4H-silicon carbide (#186), interstitial tungsten
functional: r2SCAN with HSE06 band edges
remark: a lower state may be missing
lowest charge state that is stable: 0.00 e

ferroelectric orthorhombic zirconia, cerium incorporated on the zirconium sublattice
functional: r2SCAN with HSE06 band edges
remark: a further charge may be stable; not checked against measurements
lowest charge state that is stable: -1 e

monoclinic hafnium oxide (#14), chromium incorporated on the hafnium sublattice
functional: hybrid DFT (HSE06)
remark: this method missed its lab check
lowest charge state that is stable: -2 e

fluorite calcium fluoride, lanthanum incorporated on the calcium sublattice
functional: r2SCAN with HSE06 band edges
remark: a further charge may be stable; this method missed its lab check
lowest charge state that is stable: 0.00 e

zinc-blende GeSi, tantalum incorporated on the germanium sublattice
functional: hybrid DFT (HSE06)
lowest charge state that is stable: -1 e

A-lanthanum oxide, molybdenum incorporated on the lanthanum sublattice
functional: hybrid DFT (HSE06)
lowest charge state that is stable: -2 e

hafnium silicate (#141), interstitial aluminum
functional: DD-RSH-CAM
remark: a lower state may be missing; the guest may have taken a host atom's site; the carriers may be the host's own; a charge may not be stable; this method missed its lab check
lowest charge state that is stable: -3 e